Calculated properties

crystal, case, method, remark, distance between the attacked Si and the leaving H [angstrom], interatomic distance from the attacked Si center to the Br of the reacting molecule [angstrom], r(Br_mol···H_transferred) [angstrom], distance d between the departing hydrogen and the hydrogen being transferred [angstrom]
hydrogenated amorphous silicon (a-Si:H) containing 10% hydrogen (H₁₂Si₁₀₈ supercell), "reaction Si-H + HBr → Si-Br + H2 of one molecule with one Si-H bond, at one 1.5 Å bond picked as typical, with the attacked Si bonded to H at 1.50, Si at 2.38, Si at 2.39 and Si at 2.41 Å, and the leaving H to 1 Si, with the molecule beside it, before it reacts", r²SCAN+rVV10, a learned potential made the glass, 1.55, 3.30, 1.52, 1.22